First-principles data

YInAl₂As₄ (space group P4/mmm) was studied in r2SCAN, where its density of states within about 0.2 eV of the Fermi energy equals 0.305 states/eV per atom. Within LDA, SrCN2 (space group R-3m) (remark: doubtful) is found to have a density of states within about 0.2 eV of the Fermi energy of 0.256 states/eV per atom. Within PBEsol, rutile NbO₂ (space group P4₂/mnm) (pressurized to 8 GPa) is found to have a density of states within about 0.2 eV of the Fermi energy of 0.473 states/eV per atom. TaNbV2N4 (space group Pmm2) (+3% biaxial strain in the (001) plane) was studied in PBE, where its density of states within about 0.2 eV of the Fermi energy equals 0.106 states/eV per atom, its strain energy per atom equals 38.35 meV atom⁻¹ and its mean in-plane stress σ∥ (positive = tensile) equals 19.81 GPa. Within PBE, CuIn (space group R3̄m) is found to have a density of states within about 0.2 eV of the Fermi energy of 0.401 states/eV per atom. Within r2SCAN+rVV10, Pd₅B (space group I4/mmm) (uniaxial [110] strain of +2.4%) is found to have a density of states within about 0.2 eV of the Fermi energy of 0.642 states/eV per atom, a strain energy per atom of 4.550 meV atom⁻¹ and a uniaxial normal stress (compression negative) of 4.381 GPa. Within rSCAN, RuCo2Si6 (space group I4/mmm) is found to have a density of states within about 0.2 eV of the Fermi energy of 0.377 states/eV per atom. Ni2Ge (space group P63/mmc) (at 3 GPa) was studied in LAK, where its density of states within about 0.2 eV of the Fermi energy equals 0.554 states/eV per atom. Within PBEsol, NbCo (space group P6̄m2) is found to have a density of states within about 0.2 eV of the Fermi energy of 1.262 states/eV per atom, an avg. Fermi velocity vF of 3.222 10⁵ m/s, a degree of spin polarisation around EF of -11.75 % and a highest spin moment of any atom of 0.697 μ_B. In₃PSb₂ (space group I4/mmm) (+1.6% [100] uniaxial strain, lateral dimensions fixed) was studied in revPBE, where its density of states within about 0.2 eV of the Fermi energy equals 0.602 states/eV per atom. Within PBEsol, KCaWNbO₆ (space group F4̄3m) is found to have a density of states within about 0.2 eV of the Fermi energy of 0.233 states/eV per atom. Within r2SCAN+rVV10, Ge₂SbGaTe₅ (space group P3m1) (+1.5% (0001) biaxial strain) (remark: doubtful) is found to have a density of states within about 0.2 eV of the Fermi energy of 0.196 states/eV per atom. Within PBE, Hf₃N₂ (space group R3m) (+0.75% (0001) biaxial strain) is found to have a density of states within about 0.2 eV of the Fermi energy of 0.615 states/eV per atom, a strain energy per atom of 1.802 meV atom⁻¹ and a mean in-plane stress σ∥ (positive = tensile) of 2.688 GPa. δ-TiH₂ was studied in PBE, where its density of states within about 0.2 eV of the Fermi energy equals 0.585 states/eV per atom, its avg. Fermi velocity vF equals 1.892 10⁵ m/s, its ħω_p (directional average) equals 2.860 eV and its directionally averaged resistivity–mean free path product equals 10.88 10⁻¹⁶ Ω m². ordered GaP₀.₅Sb₀.₅ (space group P3m1) was studied in r2SCAN+D4 (remark: doubtful), where its density of states within about 0.2 eV of the Fermi energy equals 0.021 states/eV per atom. Sr₂Hg₄TlIn (space group R3̄m) (uniaxial [0001] strain of -3.6%) was studied in PBEsol, where its density of states within about 0.2 eV of the Fermi energy equals 0.447 states/eV per atom, its strain energy per atom equals 4.956 meV atom⁻¹ and its uniaxial normal stress (compression negative) equals -2.010 GPa. Within LDA, RuTaTe₄ (space group P2/m) is found to have a density of states within about 0.2 eV of the Fermi energy of 0.469 states/eV per atom. RuPd (space group P4/mmm) was studied in PBEsol, where its density of states within about 0.2 eV of the Fermi energy equals 1.478 states/eV per atom and its avg. Fermi velocity vF equals 4.104 10⁵ m/s. Within rSCAN, NiAs-type BiPt (space group P63/mmc) is found to have a density of states within about 0.2 eV of the Fermi energy of 0.453 states/eV per atom. Mg₃Au (space group P6₃/mmc) was studied in PBE, where its density of states within about 0.2 eV of the Fermi energy equals 0.309 states/eV per atom. ordered Cr₃Ga₀.₅Al₀.₅ (space group Pm3̄) was studied in AM05, where its density of states within about 0.2 eV of the Fermi energy equals 0.649 states/eV per atom. Within r2SCAN+rVV10, MoReSe4 (space group P-6m2) is found to have a density of states within about 0.2 eV of the Fermi energy of 0.374 states/eV per atom, a degree of spin polarisation around EF of 78.48 % and a highest spin moment of any atom of 0.912 μ_B. Within PBE+D3(BJ), Cu₂OSe (space group P4̄m2) (+4.5% [100]/[001] shear strain) is found to have a density of states within about 0.2 eV of the Fermi energy of 0.442 states/eV per atom and an avg. Fermi velocity vF of 4.556 10⁵ m/s. TaNbS₂F₄ (space group P4/mmm) (uniaxial [100] strain of -3%) was studied in revPBE, where its density of states within about 0.2 eV of the Fermi energy equals 0.417 states/eV per atom.